DFT results

## amorphous-phase WO3, reaction W-O + H2S → W-SH + H-O of one molecule with one W-O bond, breaking one 1.94 Å bond, chosen for its low saddle-point energy, between an attacked W with 5 O ligands and a leaving O linking 2 W at an angle of 105°
PBE0-D3(BJ) on r2SCAN+rVV10 geometries results
remark: a learned potential made the glass; its cells are open ones, with large voids; the attacked bond doesn't fully break
calculated zone-center band gap of the transition-state supercell: 3.82 eV
calculated Γ–Γ gap of the periodic cell in the product configuration: 3.12 eV

## densified amorphous SiO2, reaction Si-O + NH3 → Si-NH2 + H-O of one molecule with one Si-O bond, at one 1.61 Å bond picked as typical, with the attacked Si bonded to 4 O, and the leaving O to 2 Si at an angle of 148° to the bond
PBE0-D3(BJ) on r2SCAN+rVV10 geometries results
remark: the glass is a bond-switching model; a higher saddle may lie on the way
calculated zone-center band gap of the transition-state supercell: 7.01 eV